Computed values

Within r²SCAN+rVV10, BiAc2Rb3Se6 in C2/m is found to have an EFG V_zz (Bi) of -5.56 ×10²¹ V/m², a Bi quadrupolar asymmetry parameter η_Q of 0.04, a modulus of the bismuth nuclear quadrupole coupling e²Qq/h of 56.7 MHz, a max. NQR freq. (Bi) of 9.45 MHz, an EFG V_zz (Ac) of 11.8 ×10²¹ V/m² and an Ac quadrupolar asymmetry parameter η_Q of 0.01.
Within r2SCAN, In5Pd4Ba2 in Fmmm is found to have a mean atoms-in-molecules (AIM) charge on Ba of 1.28 e, a mean atoms-in-molecules (AIM) charge on Pd of -0.88 e and a mean atoms-in-molecules (AIM) charge on In of 0.19 e.
MgPbO3 in R3c was studied in HSE06, where its theoretical bandgap equals 2.07 eV.
V2O6As in P212121 was studied in r²SCAN+U, where its EFG V_zz (As) equals -4.44 ×10²¹ V/m², its As quadrupolar asymmetry parameter η_Q equals 0.41, its modulus of the arsenic nuclear quadrupole coupling e²Qq/h equals 33.4 MHz and its max. NQR freq. (As) equals 17.1 MHz.
Pd3Co in P4/mmm was studied in r2SCAN, where its real part of the dielectric function at 633 nm equals -16 and its imaginary permittivity ε″ at 633 nm equals 21.
Co5NiMgO12 in P1 was studied in HSE06, where its max abs(m) in Co atomic spheres equals 1.02 μB.
ScY4 in I4/mmm was studied in r2SCAN, where its interband imaginary permittivity ε″ at 0.5 eV equals 33, its interband imaginary permittivity ε″ at 0.75 eV equals 28, its interband imaginary permittivity ε″ at 1 eV equals 25, its interband imaginary permittivity ε″ at 1.25 eV equals 26, its interband imaginary permittivity ε″ at 1.5 eV equals 21 and its interband imaginary permittivity ε″ at 2 eV equals 14.
Zn2Te2O7 in P1 was studied in r2SCAN, where its number of electrons in occupied 3d states per Zn atom equals 9.9, its DOS-weighted average of E − E_VBM over occupied Zn 3d states equals -4.32 eV, its number of electrons in occupied 5s states per Te atom equals 1.1, its DOS-weighted average of E − E_VBM over occupied Te 5s states equals -8.84 eV, its number of electrons in occupied 5p states per Te atom equals 1.6 and its DOS-weighted average of E − E_VBM over occupied Te 5p states equals -4.88 eV.
PdNiGe2 in Pmc21 was studied in r2SCAN, where its L* (CIELAB colour) equals 79, its a* (CIELAB colour) equals -1, its CIE b* equals 3 and its metric chroma C*_ab equals 3.
Within r2SCAN, Sn2ZnPt2NiLa3 in Amm2 is found to have a La-5d N(E_F) per eV per La atom of 0.76, a La-4f N(E_F) per eV per La atom of 0.10, a Ni-3d N(E_F) per eV per Ni atom of 0.65, a Pt-5d N(E_F) per eV per Pt atom of 0.16, a Zn-3d N(E_F) per eV per Zn atom of 0.012 and a Sn-5s N(E_F) per eV per Sn atom of 0.039.
Within HSE06, BiRb6Sb in P-6m2 is found to have a theoretical bandgap of 0.45 eV.
Hg2K2Rb2O in C2/m was studied in r2SCAN, where its absorption cross section per unit volume of a small sphere in water from 400 to 700 nm equals 28 μm²/μm³ and its absorption cross section per unit volume of a small sphere in water from 700 to 1350 nm equals 19 μm²/μm³.
Ga3LiK2F12 in R-3m was studied in HSE06, where its theoretical bandgap equals 7.77 eV.
Within r2SCAN, FeMnTa2 in P4/mmm (remark: metallic, and in good metals electrons carry most of the heat) is found to have a Pugh's ratio B/G of 2.32, a compressional wave velocity of 5.17 km/s, a transverse sound velocity of 2.71 km/s, an average sound speed v_avg of 3.03 km/s, a Debye temperature of 372 K and a κ_min of 1.0 W m⁻¹ K⁻¹.
Tl2ReI4Cl2 in C2/m was studied in r²SCAN+rVV10 shifted to the HSE06 gap, where its theoretical absorption threshold measured from the band-gap energy equals 0.32 eV, its direct absorption edge (α = 10 μm⁻¹) equals 2.61 eV, its absorption coefficient at 589 nm from direct transitions equals 0.21 per μm and its ideal solar cell efficiency for a 0.5 μm thick absorber with direct absorption only equals 15.9 %.
Bi4Ti5 in I4/m was studied in r2SCAN, where its number of electrons in occupied 3d states per Ti atom equals 2.9, its centroid of the occupied Ti 3d PDOS (E_F = 0) equals -1.49 eV, its number of electrons in occupied 6s states per Bi atom equals 1.7, its centroid of the occupied Bi 6s PDOS (E_F = 0) equals -11.05 eV, its number of electrons in occupied 6p states per Bi atom equals 3.7 and its centroid of the occupied Bi 6p PDOS (E_F = 0) equals -2.66 eV.
Within r2SCAN, Co2YB2 in I4/mmm is found to have a real part of the dielectric function at 633 nm of 1.9 and an imaginary permittivity ε″ at 633 nm of 16.
Within r2SCAN, CaBa2F8 in Cm is found to have an atomic volume of 15.3 Å3/atom.
sillenite-type Bi12O20P was studied in r2SCAN, where its E_form equals -1.42 eV atom⁻¹.
Within r²SCAN+U, LiAc2FeO6 in Fm-3m is found to have an E_form of -2.77 eV atom⁻¹.
PtCoFe in P63/mmc was studied in r2SCAN, where its unsigned on-site spin magnetic moment (Fe, w/ SOC) equals 3.11 μB, its unsigned on-site spin magnetic moment (Co, w/ SOC) equals 1.95 μB, its unsigned on-site spin magnetic moment (Pt, w/ SOC) equals 0.40 μB and its net spin moment with SOC equals 5.21 μB per formula unit.
Within r2SCAN, Zn4PdIr in C2/m is found to have a theoretical bandgap of 0.00 eV.
Ti4ZrSr5O15 in R-3m was studied in r2SCAN, where its DOS effective mass m_d* of the conduction band equals 1.9 m_e, its effective conduction band density of states (300 K) equals 6.5e+19 cm⁻³, its energy offset of the second conduction band from the first equals 0.00 eV, its effective mass of a hole (m*_h) equals 2.1 m_e, its hole DOS effective mass equals 4.3 m_e and its valence band effective density of states N_v at room temperature equals 2.3e+20 cm⁻³.
InTeF in P21/m was studied in r²SCAN+rVV10, where its C11 equals 60.9 GPa, its C12 equals 29.8 GPa, its C13 equals 10.8 GPa, its C22 equals 77.7 GPa, its C23 equals 8.0 GPa and its C33 equals 26.2 GPa.